With B2GP-PLYP-D3(BJ)//ωB97X-D3(BJ), we obtain for gas-phase negative ion formation via e⁻ + IrH2F2 → IrHF2⁻ + H (remark: not checked against measurements) a 0 K thermochemical limit for the reaction of 0.07 eV.
Calculations on dissociative electron attachment to gas-phase TiClBr yielding Br⁻ and TiCl with PBE0-D3(BJ)//ωB97X-D3(BJ) (remark: not checked against measurements) yield a 0 K thermochemical limit for the reaction of 1.04 eV.